We ran r²SCAN+rVV10 on a free-standing (111) slab of polar orthorhombic (Pca21) HfO2 with 6 cation layers (P ∥ c, 1×2 supercell of area 90 Å², 2 OH⁻/H⁺ adsorbate pairs on the +/− polar faces, 2 La on Hf sites plus 1 V_O, dopants in the first cation layer at the + face) (remark: not checked against measurements) and found that its solution energy (taking up hexagonal La2O3 and giving off monoclinic HfO2) is -1.570 eV per La.